Y2PdPt2 (P4/mbm, No. 127) by r2SCAN meta-GGA → L* value 76, a* coordinate in CIELAB color space 0.00, CIELAB b* 1, C* (CIELAB color) 1
Er3Cu4Sn4 (Immm, No. 71) by r2SCAN meta-GGA → L* value 75, a* coordinate in CIELAB color space -1, CIELAB b* -2, C* (CIELAB color) 3
HfVB4 (P6/mmm) by r2SCAN meta-GGA → L* value 75, a* coordinate in CIELAB color space 3, CIELAB b* 3, C* (CIELAB color) 5
Pt2Te3 (R-3m) by r²SCAN+rVV10 → L* value 85, a* coordinate in CIELAB color space -2, CIELAB b* 8, C* (CIELAB color) 9
Sc5CuAl4 (P4/mmm, No. 123) by r2SCAN meta-GGA → L* value 79, a* coordinate in CIELAB color space -2, CIELAB b* 3, C* (CIELAB color) 4
Ti2VMo5 (I4/mmm, No. 139) by r2SCAN meta-GGA → L* value 82, a* coordinate in CIELAB color space -1, CIELAB b* 2, C* (CIELAB color) 2
SrYAl6 (Pmm2) by r2SCAN meta-GGA → L* value 84, a* coordinate in CIELAB color space 0.00, CIELAB b* 1, C* (CIELAB color) 1
Ca4P (Pm-3m, No. 221) by r²SCAN+rVV10 → L* value 64, a* coordinate in CIELAB color space 2, CIELAB b* -3, C* (CIELAB color) 3
W4SiB (P4/mcc, No. 124) by r2SCAN meta-GGA → L* value 78, a* coordinate in CIELAB color space -2, CIELAB b* 1, C* (CIELAB color) 3
TaS2 (P6_3/mmc, No. 194) by r²SCAN+rVV10 → L* value 58, a* coordinate in CIELAB color space -1, CIELAB b* -2, C* (CIELAB color) 2
Ba3In2Ge4 (C2/m) by r2SCAN meta-GGA → L* value 71, a* coordinate in CIELAB color space -2, CIELAB b* -1, C* (CIELAB color) 2
Zr3NiSb7 (Pnma, No. 62) by r2SCAN meta-GGA → L* value 78, a* coordinate in CIELAB color space 2, CIELAB b* 0.00, C* (CIELAB color) 2
LaMg2Bi3 (Pmc2_1, No. 26) by r²SCAN+rVV10 → L* value 76, a* coordinate in CIELAB color space 0.00, CIELAB b* 1, C* (CIELAB color) 1
SrCuGe (P-6m2, No. 187) by r2SCAN meta-GGA → L* value 85, a* coordinate in CIELAB color space -6, CIELAB b* 11, C* (CIELAB color) 12
Li2Au (Pnma, No. 62) by r2SCAN meta-GGA → L* value 85, a* coordinate in CIELAB color space 4, CIELAB b* 6, C* (CIELAB color) 8
Ta4NiP (P4/mcc, No. 124) by r2SCAN meta-GGA → L* value 80, a* coordinate in CIELAB color space 1, CIELAB b* 0.00, C* (CIELAB color) 1